| compound | theory | DFT band gap in the rock-salt structure [eV] |
|---|---|---|
| hexagonal LiI | the relaxation of a second structure type (r²SCAN+rVV10) | 4.96 |